At the transition-state theory on HSE06-D3(BJ)//r2SCAN+rVV10 level, the reaction B(CH3)3(g) → B(CH3)2* + CH3* (dissociative adsorption) at two neighbouring top atoms (bare C and bare C) on otherwise H-covered diamond(111) (0.88 nm² cell) (remark: r2SCAN+rVV10 missed its lab check on barriers; a spin crossing wasn't calculated; a structure isn't fully relaxed; its electronic state is in doubt) shows a log10 of the rate in s⁻¹ per unoccupied site for gas-phase reactant at 1 Torr crossing the barrier at 700 °C of -1.2, a log10 of the rate in s⁻¹ per unoccupied site for gas-phase reactant at 1 Torr crossing the barrier at 900 °C of -1.0 and a log10 of the rate in s⁻¹ per unoccupied site for gas-phase reactant at 1 Torr crossing the barrier at 1100 °C of -1.0.
At the optB88-vdW//rev-vdW-DF2 level, CH3CH(CH2)CH3/Ni2Al3(10-11) adlayer system with Al termination (supercell area of 1.21 nm²) (remark: not checked against measurements; the surface itself rearranges; a forced packing, past saturation) shows an E_f per adsorbate at 7.4 nm⁻² (average, referenced to CH4(g) and H2(g)) of 3.76 eV.
According to HSE06, an O vacancy with 2 La in place of 2 Hf beside it near the interface of orthorhombic HfO2(100) on amorphous SiO2 (0.7 Å into the orthorhombic HfO2 from interface 1) (remark: one site in one model) has a total spin magnetization in charge state -1 of 1 μ_B and a maximum Hirshfeld spin moment on a single atom (La), charge state -1 of 0.25 μ_B.
According to r2SCAN+rVV10, a bilayer of GaSe-type In2SSe (S-In-In-Se from the bottom) in AbbA AccA stacking (registry given bottom first, anions in caps) (remark: not checked against measurements) has a ΔE w.r.t. AbbA BaaB stacking of 84.04 meV per unit cell, an interlayer distance between facing atomic planes of 3.817 angstrom and an electrostatic potential step Δφ across the slab (vacuum above minus below) of 371.8 mV.
According to r2SCAN+rVV10, the initially bare amorphous InGaZnO4 surface at an adsorbed HCl coverage of 3.4 nm⁻² (1.16 nm² supercell) (remark: a rebuilt layer, which a real surface needn't reach; one patch of a glass that a learned potential made) has a mean net atomic charge (Bader) of added H with 1 O neighbours of 0.61 e and an average H-O distance for added H with 1 bonded O neighbors of 0.969 angstrom.
At the collision-limit rate theory on r2SCAN-D4//ωB97X-D3(BJ) level, the exchange reaction GaH2(CH3)(g) + BH3(g) → GaH3(g) + BH2CH3(g) (remark: not checked against measurements; no saddle was found, and the real rate may be far lower; the pair may be trapped as a complex) shows an upper bound on log10(k∞/cm³ molecule⁻¹ s⁻¹) at 100 °C of -9.2, an upper bound on log10(k∞/cm³ molecule⁻¹ s⁻¹) at 200 °C of -9.1, an upper bound on log10(k∞/cm³ molecule⁻¹ s⁻¹) at 300 °C of -9.1 and an upper bound on log10(k∞/cm³ molecule⁻¹ s⁻¹) at 400 °C of -9.1.
According to ωB97M-V//r2SCAN+rVV10, the reaction Y(acac)2* + F* → YF(acac)2(g) at the added Y atom (originally bonded to 6 F) on YF3(010) with a single YF3 unit added (1.66 nm² supercell) (remark: not checked against measurements) has an energy required for desorption of the etch product of 2.72 eV.
According to HSE06 ΔSCF on r2SCAN+rVV10 geometries, an N atom (in C12H29N3Ta; bonded to 2 C and Ta) of the adsorbed product of the step O-H* + Ta(NtBu)(NEt2)3 → O-Ta(NtBu)(NEt2)2* + HNEt2 on hydroxylated monoclinic HfO2(001) surface (7.6 bridging OH/nm²) (θ = 0.95 nm⁻²) (remark: not checked against measurements; the product may have lower forms) has a N 1s chemical shift referenced to N bonded to 2 C and Ta in gaseous tert-butylimidotris(diethylamido)tantalum of -0.27 eV.
At the transition-state theory on r2SCAN+rVV10 level, the ligand transfer F* + CH3OH → OCH3* + HF, which hands OCH3 to a top Zn atom (originally bonded to 4 F and 1 O) on fluorinated wurtzite ZnO(10-10), with 11.9 F per nm² (1.34 nm² cell) (remark: this method missed its lab check on barriers; a higher saddle may lie on the way; the products lie above the transition state; the surface is metastable, as it has a lower form) shows a base-10 logarithm of the forward rate per unoccupied site in s⁻¹, from the gas at 1 Torr, 350 °C of 4.8, a log10 of the rate coefficient in s⁻¹ for crossing the activation barrier from the adsorbed state, 150 °C of 6.6, a log10 of the rate coefficient in s⁻¹ for crossing the activation barrier from the adsorbed state, 250 °C of 8.0 and a log10 of the rate coefficient in s⁻¹ for crossing the activation barrier from the adsorbed state, 350 °C of 8.9.
According to r2SCAN+rVV10, Co_3 cluster on TiN(111) with a full O termination in N lattice positions, H on every third O (no chemical reaction with the support) (remark: this method missed its lab check; rests on an intact structure that is metastable against reacting with the surface; an idealized termination) has an energy difference between heaped or upright and flat-lying structures (former minus latter) of -0.53 eV.
According to r2SCAN-D4/SMD//B3LYP-D4, the wet H3PO4 etch of the Si-O bond in Si(OH)3-OSi(CH3)3, a cluster representing a silylated oxide or low-k film (3 additional explicit water molecules, 1 M etchant, associative mechanism) (remark: this method missed its lab check) has a ΔG(TS4) vs. separated reactants (H transfer, 25 °C) of 66.8 kJ/mol, a ΔG(separated reactants → adduct Int4) at 25 °C of 69.4 kJ/mol and a ΔG(separated reactants → product complex) at 25 °C of 19.8 kJ/mol.
According to r2SCAN+rVV10, one Pt atom on free-standing pristine monolayer 1H-MoS2, at 6% biaxial tension (at the transition state for passing through) has a deformation energy, E_def, of the 2D sheet of 4.60 eV.
According to r2SCAN+rVV10, a 6-cation-layer (01-11) free-standing slab of La2O3 in the hexagonal P-3m1 phase (2×1, peroxide-type O adatoms, 2 per face per 55 Å² cell, cell for indices 3.9 × 3.9 × 6.1 Å) (remark: not checked against measurements) has a specific surface energy (mean of both faces, relative to the crystal and free O2 at 0 K) of 0.68 J/m², a ΔE with bulk hexagonal (P-3m1) and free O2 at 0 K as references of 193.5 meV per cation, an energy change on O2 uptake by the bare film to form peroxide, per oxygen atom added (negative if favored) of -0.431 eV, a magnitude of the vacuum-level offset between the two faces of 0.00 eV and a shift in bulk-based ionization potential from the bare-slab value (averaged over both surfaces) of 0.93 eV.
At the HSE06 on r2SCAN+rVV10 geometries level, parallel AbC BcA-stacked bilayer ZnI2 (CdI2-type) (registry given bottom first, anions in caps) (remark: not checked against measurements) shows an Ev relative to the top-surface vacuum level (maximum at k = 0.22 × ΓM from Γ) of -6.657 eV, a layer 1 character of the valence-band maximum (bottom layer = 1) of 50 %, a layer 2 character of the valence-band maximum (bottom layer = 1) of 50 %, a conduction band minimum at M relative to the top vacuum level of -3.879 eV, a wavefunction weight on layer 1 from the bottom at the conduction band edge Ec of 50 % and a wavefunction weight on layer 2 from the bottom at the conduction band edge Ec of 50 %.
At the PBEsol level, a single Fe adatom at a triangular-microfacet step edge (B step) on the (111) face of Pt (remark: the same calculation in r2SCAN+rVV10 missed its lab check on barriers) shows an energy barrier for adatom hops across the upper terrace of 0.245 eV, a diffusion barrier for hopping along the lower step edge of 0.379 eV, an activation energy for hopping down over the step edge, starting at the upper edge of 0.558 eV, an ESB for a descending hop (descent transition state relative to terrace transition state) of 0.366 eV, an activation energy for step descent via the exchange mechanism, starting at the upper edge of 0.443 eV and an excess energy of the exchange-descent transition state over the terrace-diffusion transition state of 0.251 eV.
At the rev-vdW-DF2//r2SCAN+rVV10 level, a neutral Sn atom on Ga's site in H-passivated GaN(0001) (θ(H) = 3/4, in-plane cell area 1.05 nm²) (remark: r2SCAN+rVV10 missed its lab check; the polar slab has an unscreened field; the reference has a trapped carrier, so it depends on that one's depth) shows a ΔE(5 → 1, covered site) for segregation between atomic layers (negative if favourable) of -0.98 eV, a segregation energy from the fifth atomic layer to a threefold top-layer site (negative if favourable) of -1.56 eV and a segregation energy E_seg in the third atomic layer relative to the fifth (negative if favourable) of -0.37 eV.
According to r2SCAN-D4//ωB97X-D3(BJ), the exchange reaction SiF(CH3)3(g) + Al(CH3)3(g) → Si(CH3)4(g) + Al(CH3)2F(g) (remark: not checked against measurements) has a ΔHr(T = 298 K) of -43.3 kJ/mol.
According to r2SCAN+rVV10, (0001) cleavage of Bi2Se3 (R-3m) (tetradymite structure, cleavage between planes spaced 2.80 Å, Se termination on each face) has a rigid decohesion energy at an opening of 0.15 Å of 0.005 J/m², a rigid decohesion energy at an opening of 0.3 Å of 0.016 J/m², a rigid decohesion energy at an opening of 0.45 Å of 0.032 J/m², a rigid decohesion energy at an opening of 0.6 Å of 0.049 J/m², a rigid decohesion energy at an opening of 0.8 Å of 0.075 J/m² and a rigid decohesion energy at an opening of 1.05 Å of 0.106 J/m².
At the r2SCAN+rVV10 level, Li+Ta co-substituted GaN in the zinc blende structure (cation site fractions: Li 12.5%, Ta 12.5%) (zero stress, one Ga36Li6Ta6N48 special quasirandom structure (SQS)) shows an effective number of nearest neighbors of Ga of 3.8, an average bond length lav of Ga of 1.942 angstrom, an effective number of nearest neighbors of Ta of 3.9, an average bond length lav of Ta of 1.938 angstrom, an effective number of nearest neighbors of Li of 3.8 and an average bond length lav of Li of 2.036 angstrom.
At the r2SCAN+rVV10//rev-vdW-DF2 level, H2_ad on the RhAl(110) facet terminated by both Al and Rh in the presence of 15.8 preadsorbed aluminum atoms per nm² (supercell area of 1.01 nm²) (remark: the same calculation in rev-vdW-DF2 missed its lab check on clean surfaces) shows a ΔE_ads (negative for stable adsorption) of -0.04 eV.
At the r2SCAN ΔSCF on r2SCAN+rVV10 geometries level, a C atom (in C8H19HfN2O2; bonded to 3 H and C; C-C 1.53 Å; one of 2 alike) of the adsorbed product of the step O-Hf(NEtMe)3* + AcOH → O-Hf(NEtMe)2(OAc)* + HNEtMe (earlier: Hf(NEtMe)4 binds at O-H and loses NEtMe as HNEtMe) on SiO2(101) (α-cristobalite, single SiOH: 4.9 nm⁻²) (θ = 0.61 nm⁻²) (remark: not checked against measurements; the product may have lower forms) shows a C 1s CLS vs. the C site with 3 H and one C as bonded neighbors in gas-phase AcOH of -1.89 eV, an initial-state C 1s binding energy shift with respect to C bound to 3 H and another C in gaseous AcOH of -0.75 eV and a ΔBE_final-state(C 1s) vs. C bonded to 3 H and C in AcOH(g) of -1.14 eV.
At the LDA on r2SCAN+rVV10 geometries level, a shorted capacitor of polar (Pca21) Hf0.5Zr0.5O2 (001) on Ti-ended TiN(111) and under Ta-ended TaN(111) (8 cation planes thick, ordered alloy, rock-salt TiN and rock-salt TaN strained to fit the film, abrupt single-domain model, polarization counted from cubic fluorite) (remark: not checked against measurements; an electrode reconstructed) shows an up-minus-down polarization difference in n-type SBH, averaged over both electrodes of 0.63 eV and a net energy change on reversing the polarization from down to up of -0.36 J/m².
At the r2SCAN with HSE06 band edges level, interstitial P in zinc-blende ZnS (F-43m) (remark: a lower state may be missing) shows a zero-phonon line for electron capture in charge state +1 of 1.98 eV, a lattice reorganization energy λ (e⁻ capture, initial q = +1) of 1.78 eV, a mean phonon energy Eph for capture of an electron by the +1 charge state of 18 meV, a lower limit on the Huang–Rhys factor for electron capture by a center of charge +1 of 97.8 and a classical barrier for electron capture by multiphonon emission at a center of charge +1 of 0.01 eV.
At the r2SCAN+rVV10//rev-vdW-DF2 level, SiHI2 on the Si-terminated (112) surface of tetragonal MoSi2 bearing 2.4 (CH3)3CN species per nm² (supercell area of 1.65 nm²) (remark: the same calculation in rev-vdW-DF2 missed its lab check on clean surfaces; an adsorbed state may be short-lived; the clean surface's cell may differ in width) shows a shift in adsorption energy vs. the clean surface (positive if weaker) of 0.41 eV.
At the PBEsol level, Pd6 cluster adsorbed on clean GaAs(110) (lowest-lying isomer found, unreacted with the support) (remark: the same calculation in r2SCAN+rVV10 missed its lab check; an atom lies within the surface; a larger cell may hold a lower, longer shape; rests on an intact structure that is metastable against reacting with the surface; a cluster fell apart in this method; the flat form isn't level) shows a −E_form per atom of the adsorbed cluster, relative to isolated adatoms (positive = stable) of -0.02 eV, a reaction energy for cluster(N) → cluster(N−1) + isolated adatom, all adsorbed of 0.39 eV, an E_f/atom, referenced to the bulk metal of 0.30 eV, an average binding energy per atom of the supported cluster, free-atom reference (positive = bound) of 4.14 eV and an energy required to break up into separate 3- and 3-atom clusters on the surface of 0.29 eV.
According to r2SCAN, P on Si's site next to a vacancy of C in 4H-SiC (P63mc) (on the hexagonal site of Si and the quasi-cubic site of C, net spin 1 μB at charge 0 and 0 μB at charge -1) (remark: this method missed its lab check) has an acceptor ionization energy (0/−1) of 2.02 eV and an acceptor level (0/−1) below Ec of 0.59 eV.
According to harmonic transition-state theory on RPBE//rev-vdW-DF2, Ni(CH3N(CH3)CH2CHN(CH3)CH3)Cl2* → NiCl2* + CH3N(CH3)CH2CHN(CH3)CH3* on the Al/Ni-terminated NiAl(110) surface has a log10(k1/s⁻¹), forward step, T = 200 °C of 13.0, a log10(k1/s⁻¹), forward step, T = 300 °C of 13.1, a log10(k1/s⁻¹), forward step, T = 400 °C of 13.1 and a base-10 logarithm of the per-site reverse rate constant in s⁻¹ at 300 °C and unit coverages of 10.9.
According to PBEsol ΔSCF on r2SCAN+rVV10 geometries, a surface Ti atom (bonded to 5 O, and to O of the adsorbate; 1.3 Å below the adsorbate-free surface's top heavy atom) beside reacted MoO2Cl2 (split into ClMoO2 (on O and Ti) and Cl (on Ti)) on bare TiO2 rutile (110) surface (θ = 0.87 nm⁻²) (remark: its lab check passed, but had no case like this; its calibration, in a metal, may not carry over; other products may be lower; less sure for a transition metal in a compound) has a Ti 2p3/2 core-level binding energy (CLBE, from the surface's pre-adsorption vacuum level, aligned to one measured peak) of 463.60 eV.
According to PBEsol, anatase-phase TiO2 in which 1 Nd and 1 Ta replace Ti atoms in a cell of 16 formula units (most stable of the configurations tested, unstressed, P1 space group, axes in the ideal anatase setting with a ≤ b) (remark: the same calculation in r2SCAN+rVV10 missed its lab check; functionals disagree on whether it's polar; the cell is polar, so this may be a frozen ferroelectric's response) has a polar soft-mode frequency ωSM along a of 256 cm^-1, an ω_soft (E ∥ b) of 129 cm^-1, a soft-mode frequency (E ∥ c) of 288 cm^-1, a relative contribution of the soft mode to the lattice dielectric constant along a of 0.30, a relative contribution of the soft mode to the lattice dielectric constant along b of 0.10 and a soft-mode fraction of the ionic dielectric tensor component ε_ion,cc of 0.24.
At the r2SCAN level, TiSi2 (Strukturbericht C54), (131) twin boundary, Mn on Si site (in place of one silicon atom 1.8 Å off the boundary plane, one impurity atom per 0.73 nm², indexed with a < b < c) (remark: not checked against measurements) shows an impurity segregation energy with respect to a substitutional lattice site in bulk TiSi2 (negative if bound) of -0.38 eV.
At the r2SCAN + harmonic transition-state theory level, B interstitial migration in Nb4N3 (I4/mmm) (B displacing N from its site, fast in-plane direction in (001), B2H6 and H2 each at 1 bar, dilute, no compound formed) (remark: not checked against measurements; a lower path may have been missed; beyond the dilute limit, so only a formal value) shows a log₁₀[Φ/(atoms m⁻¹ s⁻¹)] at 100 °C of -21.0, a log₁₀[Φ/(atoms m⁻¹ s⁻¹)] at 400 °C of 0.8 and a log₁₀[Φ/(atoms m⁻¹ s⁻¹)] at 800 °C of 11.0.
According to LAK on r2SCAN geometries, a Ga atom (bonded to 4 O; 3.77 Å from the defect) at an O vacancy (charge 0; the missing O was bonded to 2 Ga and 1 Zn; nearest metals Ga at 1.5 Å, Ga at 1.6 Å, Zn at 1.9 Å, Ga at 3.5 Å and Zn at 3.5 Å) in amorphous In-Ga-Zn oxide (In:Ga:Zn = 1:3:2) (remark: such values missed their lab check; a learned potential made the glass) has a C_Q (e²qQ/h) of ⁷¹Ga of -11.4 MHz.